Computed values

EuMg₅Si₃Sr in P4mm, no. 99 | PBE+U | formation enthalpy: -0.3 eV/atom
ordered Ge₀.₁₂₅Si₀.₈₇₅ in P-43m, no. 215 | GFN1-xTB (tight binding) | frequency of the lowest Γ-point optical mode (negative values denote imaginary frequencies): 99.13 cm-1
KLaO₆Sn₂ in I-42m, no. 121 | MACE-MPA-0 (machine-learned potential) | frequency of the lowest Γ-point optical mode (negative values denote imaginary frequencies): -111.4 cm-1
body-centered tetragonal indium metal | DFT (PBEsol) | density: 7.468 g/cm^3 | ⟨dNN⟩: 3.251 angstrom [measured: density 7.3 g/cm³ (face-centred tetragonal, 293 K)]
FeSi-type OsSi in P213 | DFT (PBE) | formation enthalpy: -0.3 eV/atom [measured: formation enthalpy -65.2 kJ/mol (298 K)]
AlGaSe₃ in C2/m, no. 12 | MACE-MPA-0+D3(BJ) (machine-learned potential) | G_VRH: 26.16 GPa | Young's modulus (Voigt–Reuss–Hill average): 68.77 GPa
Hf5Ti3N8 in C2/m | DFT (PBEsol) | volume per atom: 11 Å3/atom
Pb₃PtS₄ in Cmmm, no. 65 | DFT (PBEsol) | near-Fermi-level density of states (DOS, window half-width ≈ 0.2 eV): 0.335 states/eV per atom